{"formula": "In4Rh2YLa", "sg": "Amm2", "case": "1 + 1 superlattice", "xc": "r²SCAN", "mean shortest distance from Y to any other atom [Å]": 2.849}